With DD-r2SCAN, we obtain for a C-on-N substitution in h-boron nitride [P6₃/mmc] (spin state with total moment 1 μB for defect charge 0 and 0 μB for defect charge -1) a configuration-coordinate difference ΔQ between the q = 0 and q = -1 equilibrium geometries of 0.42 amu^½ Å and a ΔR_max between charge states 0 and -1 of 0.05 Å.